| formula | case | method | remark | result |
|---|---|---|---|---|
| vacuum-separated HfO2 (110) slab containing 5 cation planes and constructed from the cubic structure (space group Fm-3m) | bare, held to its symmetry | r2SCAN+rVV10 | not checked against measurements; keeps its phase only while its symmetry is held | interlayer spacing between cation layers 1 and 2 (numbered from the surface, averaged over both faces) 1.440 Å; interlayer spacing between cation layers 2 and 3 (numbered from the surface, averaged over both faces) 1.917 Å |
| a free-standing (101) film of 8 cation layers cut from polar orthorhombic (Pca21) Hf0.5Zr0.5O2 | polar axis c, Hf and Zr in alternate planes, with 4 H2O taken up on each face and 1 × (H⁺ taken off on the positive face and H⁺ added on the negative face) per 37 Å² cell | r2SCAN+rVV10 | not checked against measurements | d_1,2 (cation layers numbered from the P+ surface) 1.847 Å; d_2,3 (cation layers numbered from the P+ surface) 1.770 Å; d_3,4 (cation layers numbered from the P+ surface) 1.855 Å; d_4,5 (cation layers numbered from the P+ surface) 1.803 Å; d_5,6 (cation layers numbered from the P+ surface) 1.821 Å; d_6,7 (cation layers numbered from the P+ surface) 1.817 Å |
| free-standing TiO2 in the rutile structure (P42/mnm, (110) slab, thickness = 4 cation layers) | 2×1 cell, with 2 × (O added as a peroxide) on each face per 38 Å² cell | r2SCAN+rVV10 | not checked against measurements | interlayer spacing between cation layers 1 and 2 (numbered from the surface, averaged over both faces) 3.233 Å; interlayer spacing between cation layers 2 and 3 (numbered from the surface, averaged over both faces) 3.287 Å |
| a free-standing (001) film of 4 cation layers cut from monoclinic (P21/c) ZrO2 | with 2 × (O replaced by 2 F) on each face per 27 Å² cell | r2SCAN+rVV10 | not checked against measurements | interlayer spacing between cation layers 1 and 2 (numbered from the surface, averaged over both faces) 2.609 Å; interlayer spacing between cation layers 2 and 3 (numbered from the surface, averaged over both faces) 2.572 Å |
| cubic GaN (100) slab model (rock salt, Fm-3m, 8 cation layers, no substrate) | bare | r2SCAN+rVV10 | not checked against measurements | interlayer spacing between cation layers 1 and 2 (numbered from the surface, averaged over both faces) 2.053 Å; interlayer spacing between cation layers 2 and 3 (numbered from the surface, averaged over both faces) 2.117 Å; interlayer spacing between cation layers 3 and 4 (numbered from the surface, averaged over both faces) 2.104 Å; interlayer spacing between cation layers 4 and 5 (numbered from the surface, averaged over both faces) 2.107 Å |